DFT results

Si dopant on the Hf site at the 180° (110) domain wall in orthorhombic Pca2_1 Hf₀.₅Zr₀.₅O₂, with the tetragonal pattern reversed and the polar layers in register, cations ordered in planes that alternate along c, charge 0, defect at (0.5, 0.5, 0) of the non-polar parent's cell, one defect per 74 Å² of wall
functional: HSE06 on r2SCAN+rVV10 geometries
remark: not checked against measurements
binding energy to the wall (positive if they attract): 0.404 eV
size of its energy difference between the two domains: 0.001 eV

Mo native oxide, modeled as a-MoO₃ with 4.1 OH/nm², reaction aniline → NHPh* + H* (by N-H scission), 1.46 nm² cell
functional: rev-vdW-DF2//r2SCAN+rVV10
remark: not checked against measurements; one patch of a glass that a learned potential made
reaction energy (from the separated reactants to the adsorbed products): -0.48 eV

L12 Mg₃In
functional: r2SCAN+SOC + Boltzmann transport
remark: the same calculation in r2SCAN missed its lab check
electron mean free path at 295 K, as ρλ over the phonon-limited resistivity: 15.4 nm
current-weighted electron mean free path at 295 K: 16.3 nm

β-Si3N4(0001) with 6.0 NH2 and 6.0 NH per nm², etch step (*N)2(*NH)SiF + H2S(g) → (*N)2SiF(SH)···*NH2 (H2S adding across the Si-N back bond (to *NH)), 1.50 nm² cell
functional: HSE06-D3(BJ)//r2SCAN+rVV10 with a CCSD(T) cluster correction
remark: r2SCAN+rVV10 missed its lab check on barriers
activation barrier (from the adsorbed state): 1.51 eV
transition-state energy (relative to the separated reactants): 1.20 eV
reverse barrier (from an intermediate): 0.78 eV
overall barrier (largest rise from any state to a later one): 1.51 eV

TaC/AlN/TaC stack in short circuit ((0001)-oriented wurtzite film, C-terminated (111) electrodes), 8 cation planes thick, rock-salt TaC strained to fit the film, abrupt single-domain model
functional: r2SCAN+rVV10
remark: this method missed its lab check; includes any change in the interface's bonding
change in the electron barrier on polarization switching (pointing away from the electrode minus toward it): -1.68 eV
change in the electron barrier on polarization switching (pointing away from the electrode minus toward it, scaled to a thick film): -1.58 eV
effective screening length: -0.052 Å

reduced-density amorphous InGaZnO₄ (ρ = 4.75 g cm⁻³), O atom (bonded to 1 In and 3 Zn; to 1 In and 2 Zn without the defect; 3.93 Å from the defect) at an O vacancy (charge +2; the missing O was bonded to 1 In, 1 Ga and 2 Zn; nearest metals Zn at 2.0 Å, Ga at 2.1 Å, Zn at 2.1 Å, In at 2.9 Å and Zn at 3.1 Å)
functional: LAK on r2SCAN geometries
remark: such values missed their lab check; a learned potential made the glass
quadrupole coupling C_Q of ¹⁷O: -2.76 MHz

wurtzite ZnO, F-Cu pair (F_O–Cu_Zn), charge 0, atom: O with 3 Zn at 1.93 to 1.94 Å and 1 Cu at 2.18 Å, 2.2 Å from the defect
functional: DFT-r2SCAN
Bader charge of O (ground state): -1.25 e
change in the Bader charge of O (from the perfect crystal): 0.02 e

elementary step cyclo[C(CHC)CHCHCHCH]* → cyclo[C(CHC)CCHCHCH]* + H* on the Ir(111) surface
functional: harmonic transition-state theory on optB88-vdW//rev-vdW-DF2
remark: the same calculation in rev-vdW-DF2 missed its lab check on barriers
log10 of the forward rate constant in s⁻¹ (200 °C): 1.5
log10 of the forward rate constant in s⁻¹ (300 °C): 3.6
log10 of the forward rate constant in s⁻¹ (400 °C): 5.0
log10 of the backward rate constant in s⁻¹ (300 °C, per site at unit coverages): 7.7